Calculated properties

| Formula | Symmetry | System | Functional | Remark | Result |
|---|---|---|---|---|---|
| O on Bi's site in free-standing monolayer BiOCl | - | - | dielectric-dependent range-separated hybrid r2SCAN | the defect holds the carrier little better than the perfect sheet does; one charge is never the lowest in HSE06 (negative U); such values missed their lab check | trap level E_t − E_v (0/+1) 0.51 eV; trap depth E_c − E_t (0/+1) 4.42 eV; (+1/0) charge transition level relative to the vacuum level -8.30 eV |
| Sb2/Ti(0001) | - | lowest form found, unreacted with the surface | RPBE | the same calculation in r2SCAN+rVV10 missed its lab check; the slab's magnetism may be an artefact | average adatom–adatom binding energy per atom of the cluster, isolated-adatom reference (positive = attractive) -0.04 eV; reaction energy for cluster(N) → cluster(N−1) + isolated adatom, all adsorbed -0.07 eV; E_b = (E_slab + n E_atom − E_cluster/slab)/n 3.92 eV |
| clean GaN(0001)-2×2 with Ga adatoms | - | band of the symmetric stretch of H bonded to two Ga (mixed with the antisymmetric stretch of H bonded to two Ga; one mode per cell) at the reacting site after the step H2O(g) → OH* + H* (at an adatom and the nearest rest atom (bare Ga and bare Ga)), 1.0 nm² cell | PBEsol | not checked against measurements; the product may have lower forms; rough, from few k-points | integrated IR absorption intensity per cell, summed over both in-plane polarisations 1200 km/mol |
| hydroxylated m-HfO2(-111) slab with 2.3 singly coordinated and 2.3 bridge-bonded OH groups per nm² of surface | - | C atom (in C9H17HfN2O3; bonded to H, 2 C and Hf; C-C 1.38 to 1.42 Å, C-Hf 2.52 Å) of the adsorbed product of the step O-Hf(C5H5)(NMe2)2* + O3 → O-Hf(NMe2)2(C5H5O3)* (earlier: HfCp(NMe2)3 binds at O-H and loses NMe2 as HNMe2), coverage 0.76 per nm² | HSE06 ΔSCF on r2SCAN+rVV10 geometries | its lab check passed, but had no case like this; the product may have lower forms | binding energy E_b of the carbon 1s level with respect to the vacuum level of the surface without adsorbates (calibrated to one measured line) 290.29 eV |
| Mo(CO)2* → Mo(CO)* + CO* on Mo(111) | - | - | r2SCAN+rVV10//rev-vdW-DF2 | this method puts whole depositions too far uphill | ΔE of reaction with adsorbates at infinite separation 0.08 eV |
| zirconium oxide (Zr3O) | #155 | r2SCAN structure | LAK | - | v_F (Fermi-surface average) 2.60 ×10⁵ m/s |
| α-cristobalite SiO2(101) with 4.9 single silanols per nm² | - | surface O atom (bonded to Si, and to Hf of the adsorbate; 0.3 Å below the adsorbate-free surface's top heavy atom) beside the adsorbed product of the step O-HfCl3* + tBuOH → O-HfCl2(OtBu)* + HCl (earlier: HfCl4 binds at O-H and loses Cl as HCl), coverage 0.61 per nm² | PBEsol ΔSCF on r2SCAN+rVV10 geometries | its lab check passed, but had no case like this; the product may have lower forms | binding energy E_b of the oxygen 1s level with respect to the vacuum level of the surface without adsorbates (calibrated to one measured line) 537.13 eV; O 1s core-level shift with respect to the substrate line -0.81 eV |
| Si(001)-(2×1):Br surface, apart from the reacting sites | - | reaction Si2H6(g) → Si2H5* + H* (dissociative adsorption) at the two atoms of one dimer (bare Si and bare Si), 2.36 nm² cell | transition-state theory on HSE06-D3(BJ)//r2SCAN+rVV10 with a ωB97M-V cluster correction | r2SCAN+rVV10 missed its lab check on barriers | log10 of the number of barrier crossings per second per free site from the gas at 1 Torr, 400 °C 4.0; log10 of the number of barrier crossings per second per free site from the gas at 1 Torr, 600 °C 3.5; log10 of the number of barrier crossings per second per free site from the gas at 1 Torr, 800 °C 3.2; log10 of the number of barrier crossings per second per free site from the gas at 1 Torr, 1000 °C 3.0; log10 k (s⁻¹) for barrier crossing from the adsorbed state, 400 °C 10.3; log10 k (s⁻¹) for barrier crossing from the adsorbed state, 600 °C 10.8 |
| the reaction Al(dmap)I2* → Al(dmap)I* + I* on Al/Ni-terminated NiAl(110) | - | dmap: 1-dimethylamino-2-propoxide | r2SCAN+rVV10//rev-vdW-DF2 | the same calculation in rev-vdW-DF2 missed its lab check; the barrier may be far too high, as the path may not begin at the reactant's lowest pose; the path may not begin at the reactant's pose; no saddle was found on the path | energy of the highest point on the proposed path relative to the gas-phase reactant -1.11 eV |
| β-N4Si3 | - | C on the N site (C_{N}), on the N site with 3 Si neighbours at a mean 1.73 Å, net spin 1 μB at charge 0 and 0 μB at charge -1, in a metastable form at charge -1 | HISS | - | configuration coordinate displacement ΔQ for the 0/-1 transition 0.97 amu^½ Å; ΔR_max between charge states 0 and -1 0.10 Å |
| gaseous ReMe4 | - | name: tetramethylrhenium | binary-encounter-Bethe (BEB) theory on Hartree-Fock orbitals with an ωB97M-V threshold | not checked against measurements; Hartree-Fock's electronic state may differ from DFT's | total electron-impact ionization cross section Q_ion(50 eV) 17.4 Å²; total electron-impact ionization cross section Q_ion(70 eV) 18.2 Å²; total electron-impact ionization cross section Q_ion(100 eV) 17.6 Å²; total electron-impact ionization cross section Q_ion(200 eV) 13.8 Å²; total electron-impact ionization cross section Q_ion(500 eV) 8.05 Å²; total electron-impact ionization cross section Q_ion(1000 eV) 4.86 Å² |
| reactant complex of the gas-phase protolysis Ir(acac)(cod) + HCl → Ir(cod)Cl + Hacac | - | singlet; Hacac: acetylacetone (enol), acac: acetylacetonate, cod: 1,5-cyclooctadiene | ωB97M-V//ωB97X-D3(BJ) | not checked against measurements | H − H(separated reactants) at 298 K -32.0 kJ/mol |
| amorphous Si-O-C network in which 9% of the atoms are C and none are H (model stoichiometry Si42C10O64) | - | one CO2 molecule, at one cell's bottleneck, in a ring of 9 Si and 9 O atoms, centred 2.43 Å from the nearest atom of the undisturbed glass, closest contact C to O 2.52 Å, at the transition state | r2SCAN+rVV10 | the glass is a bond-switching model; for the intact gas, which may also react with the glass | highest harmonic normal-mode frequency of the gas species with the glass network fixed 2420 cm^-1; 2nd largest harmonic wavenumber of the guest species with the host immobilized 1360 cm^-1; 3rd highest guest harmonic frequency in the frozen-host approximation 640 cm^-1; guest harm. vib. freq. (4th highest, glass fixed) 620 cm^-1; guest harm. vib. freq. (5th highest, glass fixed) 230 cm^-1; guest harm. vib. freq. (6th highest, glass fixed) 160 cm^-1 |
| O vacancy in the near-interface region of amorphous Al2O3 on (001)-oriented bixbyite In2O3 | - | 1.9 Å into the amorphous Al2O3 from interface 2, at a site bonded to 3 Al | HSE06 | one site in one model; one charge is only metastable; a lower structure may be missing; this method missed its lab check; includes rebonding | vertical level above valence band of bixbyite In2O3 (charge +1 to +2) 1.62 eV; Franck-Condon relaxation energy in charge state +2 after the vertical transition from +1 3.46 eV; configuration coordinate displacement ΔQ for the +2/+1 transition 11.1 amu^½ Å |
| an adatom of Bi on free-standing monolayer 1T-ZrSe2 | - | - | r2SCAN+rVV10 | not checked against measurements | charge-neutral formation energy relative to the elemental solid of Bi 1.83 eV |
| AlN(0001) with 0.75 ML NH2 + 0.25 ML NH3 on the surface Al atoms | - | reaction N-H* + butanal → N-(butanal·H)*, 1.00 nm² cell, gas at 10 Pa | transition-state theory on ωB97M-V//r2SCAN+rVV10 | r2SCAN+rVV10 missed its lab check on sticking probabilities; a lower, reacted state exists; the polar slab has an unscreened field; the product can fall back, so it assumes a further step that takes 1 s | log10 of the net rate per site in s⁻¹ at 150 °C, ignoring competing reactions -16.5; log10 of the net rate per site in s⁻¹ at 250 °C, ignoring competing reactions -16.2; log10 of the net rate per site in s⁻¹ at 350 °C, ignoring competing reactions -16.1; log10 of the net rate per site in s⁻¹ at 450 °C, ignoring competing reactions -15.9 |
| the reaction Rh(chd)* → Rh(cyclo[CH2CHCHCHCHCH])* + H* on Rh(111) | - | chd: 1,3-cyclohexadiene | harmonic transition-state theory on optB88-vdW//rev-vdW-DF2 | the same calculation in rev-vdW-DF2 missed its lab check on barriers | log10 k_f(200 °C) in s⁻¹ 6.2; log10 k_f(300 °C) in s⁻¹ 7.2; log10 k_f(400 °C) in s⁻¹ 7.9; log10 of the site-normalized backward rate constant in s⁻¹ at unit coverages, 300 °C 3.9 |
| dissociative electron capture by gaseous WF3Cl2 to give WF3Cl⁻ and atomic chlorine | - | - | PBE0-D3(BJ)//ωB97X-D3(BJ) | not checked against measurements | 0 K thermochemical limit for the reaction 1.26 eV |
| layered Ruddlesden-Popper perovskite Sr3Hf2O7 | - | stress-free, space group Cmc21, the ideal Ruddlesden-Popper cell's axes a ≤ b | PBEsol | not checked against measurements | mean metal–anion–metal bridging angle between octahedra 158.2 deg |
| a shorted capacitor of polar (Pca21) Hf0.5Zr0.5O2 (111) between Ru(0001) electrodes | - | 6 cation planes thick, ordered alloy, hcp Ru strained to fit the film, abrupt single-domain model, polarization counted from cubic fluorite, with 1 O added for each outermost cation at its top interface, polarized away from the top interface | RPBE on r2SCAN+rVV10 geometries | the same calculation in HSE06 missed its lab check | electron Schottky barrier height with polarization pointing away from the interface 2.34 eV; electron injection barrier at the electrode to which the polarization points 1.84 eV; p-type Schottky barrier with polarisation pointing away from the interface 1.73 eV; hole barrier height for polarization directed toward the interface 2.23 eV |
| amorphous In-Ga-Zn-O (In:Ga:Zn = 2:2:1) | - | O atom (neighbours Ga at 1.88 Å (which has 4 O), Zn at 1.96 Å (4 O), In at 2.06 Å (6 O)), defect-free, quenched sample 4, 1 eV broadening, energy scale calibrated to ZnO's measured peak | LAK with a full core hole on r2SCAN geometries | not checked against measurements; a learned potential made the glass | σ_peak (O K-edge absorption, 1st of 4 peaks) 0.94 Mb; X-ray absorption cross-section σ at the 2nd of 4 O K-edge peaks 0.80 Mb; σ_abs at the 3rd of 4 O K-edge peaks 0.64 Mb; cross section at the 4th of 4 maxima in the O K-edge XANES 0.36 Mb |
| amorphous In-Ga-Zn-O (In:Ga:Zn = 4:1:1) | - | Zn atom (neighbours O at 1.88, 1.90 and 2.05 Å; nearest metal In at 2.90 Å; 1.92 Å from the defect) at an O vacancy holding one H (charge 0; as H on metal; the missing O was bonded to 2 In, 1 Ga and 1 Zn; nearest metals Zn at 1.9 Å, In at 1.9 Å, Zn at 2.7 Å, In at 2.7 Å and In at 3.5 Å) | r²SCAN | not checked against measurements; a learned potential made the glass; it may ionize in a larger cell; the isotropic part lacks core polarization; this form is never the stable one in HSE06 | isotropic ⁶⁷Zn hyperfine coupling constant 209 MHz; smallest-magnitude principal value of the ⁶⁷Zn hyperfine tensor 198 MHz; intermediate-magnitude principal value of the ⁶⁷Zn hyperfine tensor 202 MHz; largest-magnitude principal value of the ⁶⁷Zn hyperfine tensor 227 MHz |
| elementary step ScI3* + AlCl2* → AlCl2I* + ScI2* on Al/Sc-terminated Al3Sc(111) | - | - | harmonic transition-state theory on RPBE//rev-vdW-DF2 | the barrier may be too low, as DFT didn't follow the whole path; a lower minimum lies just before the saddle | log10 of the forward reaction rate per site in s⁻¹ at unit coverages and 200 °C 4.7; log10 of the forward reaction rate per site in s⁻¹ at unit coverages and 300 °C 6.2; log10 of the forward reaction rate per site in s⁻¹ at unit coverages and 400 °C 7.1 |
| TiHF3_ads → TiF3_ads + H_ads on aluminum-terminated Al3Ti(110) | - | - | rev-vdW-DF2 | - | Ti–H distance in the transition state, breaking bond 3.09 Å; abs(ν_imag) at the TS, rigid slab 372 cm^-1; Bader charge on the adsorbate in the transition state (net) -2.20 e; ZPVE correction to the forward barrier height -0.09 eV |